First-principles data

cobalt zirconium silicide Co2ZrSi2 in I4/mmm, #139, -1% uniaxial strain along [100] | hybrid DFT (HSE06) | theoretical electronic band gap 0.0 eV
scandium hafnium arsenide Sc5Hf3As8 in R-3m, #166 | hybrid DFT (HSE06) | theoretical electronic band gap 0.0 eV